Simulation summary

formula  space group  system  functional  remark  result
ordered In₀.₂Ga₀.₈P  Cm  neutral Ga-site vacancy (site 3 of 4), supercell size: 30 atoms  GGA-PBEsol  doubtful  total spin magnetic moment of the cell 1.001 μ_B
Sr2NiTeO6  I4/m  Lu substituting for Sr, 1 in 6  r²SCAN  not the ground state  total spin magnetic moment of the cell 5.094 μ_B; max. atomic spin moment ms 1.575 μ_B
barium manganate(V)  R3̄m  neutral O-site vacancy (5-fold site), supercell size: 26 atoms  r²SCAN  -  total spin magnetic moment of the cell 10 μ_B
MoSSe  P6̄m2  P on the Se site, substituted fraction x = 1/8  optB86b-vdW  doubtful  total spin magnetic moment of the cell 0.001 μ_B; max. atomic spin moment ms 0.000 μ_B
K₃Nb₂O₉Ta  Cm  N on the O site (site 6 of 6), 5.56% N substitution  r²SCAN  -  total spin magnetic moment of the cell 1.002 μ_B; max. atomic spin moment ms 0.542 μ_B
ordered Ga₀.₂₅Al₀.₇₅N  P4̄3m  C on the N site, substituted fraction x = 1/16  GGA-PBEsol  doubtful  total spin magnetic moment of the cell 1 μ_B
ordered Ge₀.₅Si₂.₅N₄  Pm  Al on the Si site (site 3 of 5), substituted fraction x = 1/10  GGA-PBEsol  doubtful  total spin magnetic moment of the cell 0.008 μ_B; max. atomic spin moment ms 0.001 μ_B
ZrSnS4  P3m1  Ga substituting for Sn, 1 in 4  r2SCAN+D3(BJ)  doubtful: the moment doesn't fit the electron count, so bands are partly filled on this k-mesh  total spin magnetic moment of the cell 0.564 μ_B; max. atomic spin moment ms 0.057 μ_B
cesium tetrafluorobromate  C2/m  Se on the Br site (site 2 of 2), substituted fraction x = 1/4  rev-vdW-DF2  -  total spin magnetic moment of the cell 1 μ_B; max. atomic spin moment ms 0.459 μ_B
GeN₄Si₂  Pm  neutral Ge-site vacancy (site 1 of 2), supercell size: 28 atoms  GGA-PBE  -  total spin magnetic moment of the cell 4 μ_B; max. atomic spin moment ms 0.661 μ_B
matlockite-type BrFPb  -  Te on the Br site, substituted fraction x = 1/8  GGA-PBE  -  total spin magnetic moment of the cell 0.995 μ_B; max. atomic spin moment ms 0.367 μ_B
Sc2Ge2S5  P-3m1  Cl substituting for S (next to 3 Ge and 3 Sc), 1 in 20  LAK  doubtful: the moment doesn't fit the electron count, so bands are partly filled on this k-mesh  total spin magnetic moment of the cell 0.778 μ_B; max. atomic spin moment ms 0.064 μ_B